Computed values

Calculations on ordered Cd0.8Hg0.2O (No. 12) with SevenNet-0 (machine-learned potential) yield a volume of 13.9 Å³/atom.
With PBEsol+DMFT, we obtain for 1T-niobium diselenide (No. 164) a largest lasting moment of a d shell in the paramagnet of 0.155 μB, a largest instantaneous moment of a d shell of 1.708 μB and a mass enhancement of the quasiparticles of 1.120.
Calculations on HfNb4 (No. 12) (in the TiNb4 lattice) with vdW-DF-cx yield a computed band gap of 0.00 eV.
With PBEsol, we obtain for Co2NbGe2 (No. 127) a bulk modulus of 206 GPa.